First-principles data

Within DFT-PBE, a (100) slab of ZrO2 (about 8 Å thick, with Se for the outermost O) is found to have a computed smallest direct gap of 2.082 eV.